Calculated properties

CrB-type ZrSi, cadmium substituting for zirconium (Cd_Zr), 25% Cd-doped by r²SCAN+SOC → electronic DOS in a window of about ±0.4 eV centered on the Fermi energy 0.425 states/eV per atom
rocksalt ScS in Fm-3m, zinc substituting for scandium (Zn_Sc), 12.5% Zn-doped by LDA → electronic DOS in a window of about ±0.4 eV centered on the Fermi energy 0.558 states/eV per atom
MgPt4Zn2Ge in P4/mmm by vdW-DF-cx → electronic DOS in a window of about ±0.4 eV centered on the Fermi energy 0.296 states/eV per atom
Ir3Ni in P4/mmm by r²SCAN+SOC → electronic DOS in a window of about ±0.4 eV centered on the Fermi energy 1.052 states/eV per atom